First-principles data

Formula	Symmetry	System	Theory	Remark	Result
LaCu5Sn	Pnma	(011) surface	RPBE	-	ΔE_H (RPBE) -0.30 eV
BaSrBi3	Pnna	(101) surface	RPBE	-	ΔE_H (RPBE) 0.47 eV; RPBE adsorption energy of NH2 -0.14 eV; RPBE adsorption energy of H relative to that of NH2 0.61 eV
GaSn2Bi	I-42d	(001) surface	RPBE	relaxed again to a volume 10% larger than its try's	ΔE_H (RPBE) 0.26 eV; RPBE adsorption energy of OH 0.12 eV; RPBE adsorption energy of H relative to that of OH 0.14 eV
Sn3Sb4	R-3m	(0001) surface	RPBE	relaxed again to a volume 9% larger than its try's	ΔE_H (RPBE) 0.52 eV
Lu2Ni2Zn	Immm	(112) surface, slab: large	RPBE	-	ΔE_H (RPBE) -0.58 eV